Calculations on Ge in place of one Rh atom in the top plane of the stepped Rh(211) surface with rev-vdW-DF2 yield a Ge z-coordinate relative to the top atoms of the clean slab (positive towards vacuum) of -0.01 Å, a Ge displacement from the ideal lattice site of 0.01 Å, a Ge–Rh nearest-neighbour distance of 2.60 Å, a Ge Bader charge of 0.30 e and a maximum host-atom displacement Δr_max of 0.03 Å. Calculations on substitutional Ge (Ru site, 0.2 Å deep) in Ru/Si-terminated RuSi(110) (CsCl prototype) with rev-vdW-DF2 yield a Ge z-coordinate relative to the top atoms of the clean slab (positive towards vacuum) of 0.19 Å, a Ge displacement from the ideal lattice site of 0.39 Å, a Ge–Si nearest-neighbour distance of 2.66 Å, a Ge–Ru nearest-neighbour distance of 2.72 Å, a Ge Bader charge of 0.13 e and a maximum host-atom displacement Δr_max of 0.28 Å.